DFT-LDA gives Pt4CoNi [P4/mmm] (1 + 1 superlattice) a VRH Poisson's ratio of 0.329, a longitudinal acoustic velocity (polycrystalline average) of 4.760 km/s, a transverse acoustic velocity vT in polycrystalline form of 2.405 km/s and a Debye characteristic temperature from elastic data of 338.9 K.